First-principles data

When CH3C(CH2)CHC(CH2)CH2* → CH3C(CH)CHC(CH2)CH2* + H* on Ru(10-15) is calculated with harmonic transition-state theory on r2SCAN+rVV10//rev-vdW-DF2 (remark: the same calculation in rev-vdW-DF2 missed its lab check on barriers), the log10 of the forward rate coefficient in s⁻¹ at 200 °C is 6.1, the log10 of the forward rate coefficient in s⁻¹ at 300 °C is 7.4, the log10 of the forward rate coefficient in s⁻¹ at 400 °C is 8.3 and the lg(k_rev/s⁻¹) at 300 °C, site-normalised, unit coverages is 8.3. We ran harmonic transition-state theory on optB88-vdW//rev-vdW-DF2 on the surface reaction cyclo[CH2CH2CH2CH2CH2CH](ads) → cyclo[CH2CH2CH2CH2CHCH](ads) + H(ads) on Mo(110) (remark: the same calculation in rev-vdW-DF2 missed its lab check on barriers) and found that its log10 of the forward rate coefficient in s⁻¹ at 200 °C is 10.5, its log10 of the forward rate coefficient in s⁻¹ at 300 °C is 10.9, its log10 of the forward rate coefficient in s⁻¹ at 400 °C is 11.2 and its lg(k_rev/s⁻¹) at 300 °C, site-normalised, unit coverages is 4.5.